Within r2SCAN+rVV10, a-Si0.7Al0.3O1.85 (remark: a learned potential made the glass) is found to have a density of 2.41 g/cc.
Within r2SCAN+rVV10, a-Ta0.76Nb0.24O2.5 (remark: a learned potential made the glass) is found to have a density of 6.64 g/cc.
Within r2SCAN+rVV10, amorphous Zn46In34Zr20 oxide (remark: a learned potential made the glass) is found to have a density of 5.963 g/cc, a Young's modulus of 96.224 GPa, a mean cationic coordination number ⟨CN⟩ of 5.012, a mean bond distance of 2.079 Å and a formation energy E_f of -2.138 eV/atom.
Within r2SCAN+rVV10, a-Ba0.3Si0.3Zr0.22La0.18O1.61 (remark: a learned potential made the glass) is found to have a density of 4.84 g/cc.
a-Zn0.5In0.39Sn0.11O1.3 was studied in r2SCAN+rVV10 (remark: a learned potential made the glass), where its density equals 6.26 g/cc.
amorphous Sn64Ga27Zn9 oxide was studied in r2SCAN+rVV10 (remark: a learned potential made the glass), where its density equals 6.22 g/cc.
Within r2SCAN+rVV10, a-Ge–Te–Se (10 at.% Ge, 60 at.% Te and 30 at.% Se) (remark: a learned potential made the glass) is found to have a density of 5.18 g/cc.
amorphous Nb59Ta24Ge17 oxide was studied in r2SCAN+rVV10 (remark: a learned potential made the glass), where its density equals 4.997 g/cc, its Young's modulus equals 76.274 GPa, its mean cationic coordination number ⟨CN⟩ equals 5.402, its mean bond distance equals 1.931 Å and its formation energy E_f equals -2.710 eV/atom.